{"formula": "Nd2O2Se (0001) (P-3m1) on top of Al2O3 (0001) (R-3c)", "xc": "r2SCAN+rVV10 with HSE06 band edges", "remark": "4f levels left out", "valence offset (film less substrate) [eV]": 1.82, "conduction offset (film less substrate) [eV]": -3.40}
{"formula": "SnO2 (100) (P4_2/mnm) on top of Sr2Nb2O7 (010) (Cmc2_1)", "xc": "r2SCAN+rVV10 with HSE06 band edges", "valence offset (film less substrate) [eV]": -0.376, "conduction offset (film less substrate) [eV]": -1.58}
{"formula": "AlGaN2 (010) (Pmc2_1) [wurtzite (10-10)] on top of HfGeO4 (001) (I4_1/a)", "xc": "r2SCAN+rVV10 with HSE06 band edges", "valence offset (film less substrate) [eV]": 2.00, "conduction offset (film less substrate) [eV]": 0.141}
{"formula": "MgF2 (100) (P4_2/mnm) on top of HfO2 (100) (P4_2/nmc), lattice match 2", "xc": "r2SCAN+rVV10 with HSE06 band edges", "valence offset (film less substrate) [eV]": -3.11, "conduction offset (film less substrate) [eV]": 0.213}
{"formula": "Fm-3m SrF2(110) on I-42d CuGaSe2(110)", "xc": "r2SCAN+rVV10 with HSE06 band edges", "valence offset (film less substrate) [eV]": -5.09, "conduction offset (film less substrate) [eV]": 2.62}
{"formula": "CaF2 (110) (Fm-3m) on top of MgGeN2 (010) (Pna2_1)", "xc": "r2SCAN+rVV10 with HSE06 band edges", "valence offset (film less substrate) [eV]": -4.36, "conduction offset (film less substrate) [eV]": 0.965}
{"formula": "SnS (100) (Pnma) on top of C (111) (Fd-3m)", "xc": "r2SCAN+rVV10 with HSE06 band edges", "valence offset (film less substrate) [eV]": 0.955, "conduction offset (film less substrate) [eV]": -3.12}
{"formula": "CdS (110) (F-43m) on top of Li2S (110) (Fm-3m)", "xc": "r2SCAN+rVV10 with HSE06 band edges", "valence offset (film less substrate) [eV]": 0.424, "conduction offset (film less substrate) [eV]": -1.79}
{"formula": "AgCl (110) (Fm-3m) on top of Ca2SnO4 (101) (Pbam)", "xc": "r2SCAN+rVV10 with HSE06 band edges", "valence offset (film less substrate) [eV]": 1.07, "conduction offset (film less substrate) [eV]": -1.05}
{"formula": "KF (100) (Fm-3m) on top of ZnTe (100) (F-43m)", "xc": "r2SCAN+rVV10 with HSE06 band edges", "valence offset (film less substrate) [eV]": -5.33, "conduction offset (film less substrate) [eV]": 1.04}
{"formula": "CaSO4 (100) (Cmcm) on top of RbHoO2 (0001) (R-3m)", "xc": "r2SCAN+rVV10 with HSE06 band edges", "remark": "4f levels left out", "valence offset (film less substrate) [eV]": -6.74, "conduction offset (film less substrate) [eV]": -3.58}
{"formula": "AgGaS2 (101) (I-42d) on top of SrZrO3 (100) (Pm-3m)", "xc": "r2SCAN+rVV10 with HSE06 band edges", "valence offset (film less substrate) [eV]": 1.62, "conduction offset (film less substrate) [eV]": -0.954}
{"formula": "LiBr (100) (Fm-3m) on top of CuGaS2 (110) (I-42d), lattice match 3", "xc": "r2SCAN+rVV10 with HSE06 band edges", "valence offset (film less substrate) [eV]": -1.91, "conduction offset (film less substrate) [eV]": 2.04}
{"formula": "LiOH (001) (P4/nmm) on top of HfS3 (001) (P2_1/m)", "xc": "r2SCAN+rVV10 with HSE06 band edges", "valence offset (film less substrate) [eV]": 0.236, "conduction offset (film less substrate) [eV]": 4.49}
{"formula": "F-43m BN(111)A on R-3m B(10-11), fit 4", "xc": "r2SCAN+rVV10 with HSE06 band edges", "valence offset (film less substrate) [eV]": -2.33, "conduction offset (film less substrate) [eV]": 1.41}
{"formula": "Sb2Te3 (0001) (R-3m) on top of Li2CeP2 (0001) (P-3m1)", "xc": "r2SCAN+rVV10 with HSE06 band edges", "valence offset (film less substrate) [eV]": 0.109, "conduction offset (film less substrate) [eV]": -1.11}